First-principles data

Calculations on Ta2NbCr (P4/mmm) with r2SCAN yield an absorptive part of the interband relative permittivity at 3 eV of 20 and an absorptive part of the interband relative permittivity at 5 eV of 16.
With r2SCAN, we obtain for TiNi$_{3}$Te$_{4}$ (P-43m, cubic) an absorptive part of the interband relative permittivity at 0.5 eV of 44, an absorptive part of the interband relative permittivity at 0.75 eV of 31, an absorptive part of the interband relative permittivity at 1 eV of 27, an absorptive part of the interband relative permittivity at 1.25 eV of 9.3, an absorptive part of the interband relative permittivity at 1.5 eV of 5.0 and an absorptive part of the interband relative permittivity at 2 eV of 8.2.
Calculations on Al$_{8}$LaCa$_{3}$ (R3m, rhombohedral) with r2SCAN yield an absorptive part of the interband relative permittivity at 0.5 eV of 111, an absorptive part of the interband relative permittivity at 0.75 eV of 55, an absorptive part of the interband relative permittivity at 1 eV of 29, an absorptive part of the interband relative permittivity at 1.25 eV of 23, an absorptive part of the interband relative permittivity at 1.5 eV of 26 and an absorptive part of the interband relative permittivity at 2 eV of 21.
Calculations on Ca$_{2}$Si$_{3}$ (Cmcm, orthorhombic) with r2SCAN yield an absorptive part of the interband relative permittivity at 0.5 eV of 43, an absorptive part of the interband relative permittivity at 0.75 eV of 32, an absorptive part of the interband relative permittivity at 1 eV of 30, an absorptive part of the interband relative permittivity at 1.25 eV of 23, an absorptive part of the interband relative permittivity at 1.5 eV of 12 and an absorptive part of the interband relative permittivity at 2 eV of 5.0.
Calculations on PtLaSi$_{2}$ (Cmcm, orthorhombic) with r2SCAN yield an absorptive part of the interband relative permittivity at 0.5 eV of 47, an absorptive part of the interband relative permittivity at 0.75 eV of 38, an absorptive part of the interband relative permittivity at 1 eV of 24, an absorptive part of the interband relative permittivity at 1.25 eV of 19, an absorptive part of the interband relative permittivity at 1.5 eV of 14 and an absorptive part of the interband relative permittivity at 2 eV of 16.
With r2SCAN, we obtain for In$_{2}$PtSc$_{3}$ (Cmmm, orthorhombic) an absorptive part of the interband relative permittivity at 0.5 eV of 41, an absorptive part of the interband relative permittivity at 0.75 eV of 33, an absorptive part of the interband relative permittivity at 1 eV of 30, an absorptive part of the interband relative permittivity at 1.25 eV of 26, an absorptive part of the interband relative permittivity at 1.5 eV of 23 and an absorptive part of the interband relative permittivity at 2 eV of 18.
Calculations on Au$_{2}$K$_{6}$Rb$_{2}$O (P-31m, trigonal) with r2SCAN yield an absorptive part of the interband relative permittivity at 3 eV of 0.63 and an absorptive part of the interband relative permittivity at 5 eV of 1.5.
With r2SCAN, we obtain for Ga$_{3}$Hf$_{10}$Sb$_{3}$ (P-62m, hexagonal) an absorptive part of the interband relative permittivity at 0.5 eV of 46, an absorptive part of the interband relative permittivity at 0.75 eV of 35, an absorptive part of the interband relative permittivity at 1 eV of 24, an absorptive part of the interband relative permittivity at 1.25 eV of 25, an absorptive part of the interband relative permittivity at 1.5 eV of 24 and an absorptive part of the interband relative permittivity at 2 eV of 21.